Simulation summary

Compound  Symmetry  Case  experiment  Theory  Remark  Result
monoclinic Ca2MoRuO6 (calcium molybdenum ruthenium oxide)  C2/m  -  -  DFT-HSE06  -  computed bandgap energy 0.00 eV
cubic Cd-Pd-Zn compound CdPd2Zn  Fm-3m  -  -  DFT (LDA)  -  softest optical mode frequency at q = 0 (negative if unstable) 137.7 cm-1
orthorhombic C3H5N3O8  Cmc21  -  -  r²SCAN+D3(BJ)  without LO-TO splitting  top zone-centre optical mode 3177 cm-1
orthorhombic NaLiSe (sodium lithium selenide)  Cmme  -  -  DFT-PBEsol  -  computed bandgap energy 1.88 eV
Pd4FeNi4  I4/mmm  -  -  DFT-HSE06  doubtful: it includes the strain energy of another functional's geometry  formation energy per atom -0.26 eV/atom
Au2GaSb2  Cmc21  -  -  HSEsol  -  computed bandgap energy 0.00 eV
rhombohedral SrAsH  R3m  -  -  WC  -  onset of the high-absorption region (α ≥ 10/μm) 1.769 eV; reflectivity R(λ = 589 nm) 32.63 %; n at 589 nm 3.436; 589 nm extinction coefficient 0.851; n at 193 nm 1.629; 193 nm extinction coefficient 1.889
Sc2S2Te  Immm  +1.5% biaxial strain in the (001) plane  -  DFT-PBEsol  -  volume per atom 24.5 Å³/atom
tetragonal Cr-Ga compound Cr4Ga  I4/m  -  -  DFT-PBEsol  -  mean density of states in a window of roughly ±0.2 eV centred on EF 0.970 states/eV per atom
orthorhombic BiSbO2Se  Cmmm  -2.25% biaxial strain in the (001) plane  -  DFT-r2SCAN  -  strain energy 11.58 meV/atom; avg. in-plane stress (+ = tension) -4.649 GPa
Sr2AuAsO6  C2/m  -  -  HSEsol  -  computed smallest direct gap 3.133 eV; orientationally averaged effective hole mass (harmonic average) 3.052 m₀
ZrRu3Ge2Si2  Pm  -  -  MACE-MPA-0 (machine-learned potential)  -  volume per atom 15.0 Å³/atom
rhombohedral Hg2Mg2SSe3  R3m  -  -  DFT-HSE06  doubtful: it includes the strain energy of another functional's geometry  formation energy per atom -0.87 eV/atom
Ga2InTeSe2  -  two-dimensional crystal  -  DFT (LDA)  doubtful  conduction band minimum below the vacuum level 4.08 eV
tetragonal Lu-Mn-Sn compound LuMn2Sn2  I4/mmm  -  -  SCAN+rVV10  not the ground state; doubtful: it includes the strain energy of another functional's geometry  formation energy per atom -0.22 eV/atom
RhC6N6H3  P-31m  +2.4% biaxial strain in the (0001) plane  unstrained RhC6N6H3 (trigonal, P-31m): a = 6.56, c = 5.89 Å  DFT-HSE06  -  lattice constant a 6.874 Å; unit-cell edge length c 5.498 Å; mass per unit volume 1.934 g cm⁻³; nearest-neighbor distance averaged over all atoms 1.224 Å; distance from carbon to the closest atom in its first coordination shell 1.149 Å; maximum first-shell C–neighbour separation r_max 1.149 Å